First-principles data

RuCuF$_6$ in P-31c; r²SCAN; highest spin magnetic moment among all atomic sites 1.440 Bohr magnetons